First-principles data

formula	space group	system	method	lattice constant a [Å]	lattice constant b [Å]	lattice constant c [Å]	mean distance from the doped site to its 11 nearest neighbours [Å]	change in volume per atom [%]
Ir3Cu4Al3	P-1	Ag substituting for Cu (next to 4 Al, 4 Cu and 3 Ir), 1 in 12	DFT-PBEsol	2.820	5.902	8.723	2.724	2.114